Computed values

crystal; system; method; remark; result
a-SiO2 with 4.1 surface OH sites per nm²; "band of the Si-O stretch of OH bonded to Si (mixed with the motion of the slab's own bonds; 2 modes per cell) at the reacting site after the step O-H* + O-SiMe2(NMe2)* → (O)2SiMe2* + HNMe2 (earlier: SiMe2(NMe2)2 binds at O-H and loses NMe2 as HNMe2), 1.5 nm² per periodic cell"; rev-vdW-DF2; "not checked against measurements; one small patch, and a learned potential made the glass; the product may have lower forms"; I_IR per cell (E ⊥ surface) 58 km/mol
(001)-oriented silicon (2×1 surface, bare apart from the active site); band of the Ge-H stretch of GeH bonded to three Si (one mode per cell) at the reacting site before the step H* + H* → H2(g) (at the two atoms of one dimer (Si-H and Ge-H)), 2.4 nm² per periodic cell; DFT (PBEsol); "not checked against measurements; rough, from few k-points"; total in-plane IR intensity per cell (both components added) 24 km/mol
β-Si3N4(0001) with surface densities of 6.0 nm⁻² for NH2 and 6.0 nm⁻² for NH; band of the symmetric N-H stretch of weakly hydrogen-bonded NH2 bonded to Si (2 modes per cell) at the reacting site after the step Mo(CO)6 → Mo(CO)5* + CO, 1.5 nm² per periodic cell; r2SCAN+rVV10; "not checked against measurements; the product may have lower forms"; I_IR per cell (E ⊥ surface) 4.8 km/mol